DFT results

At the HSEsol level, monoclinic Mg2HgZnSe2S2 [C2, #5] shows a computed band gap of 2.39 eV.
At the TASK level, monoclinic Zn2Si2PSb3 [C2, #5] shows a computed band gap of 1.43 eV.
According to HSE06 hybrid DFT, the (110) surface of tetragonal FePd2Cu [P4/mmm, #123] (7.7-Å-thick slab) has a computed band gap of 0.00 eV.
At the HSE12s level, the (001) surface of monoclinic Li4SeO5 [C2/c, #15] (11.6-Å-thick slab) shows a computed band gap of 5.28 eV.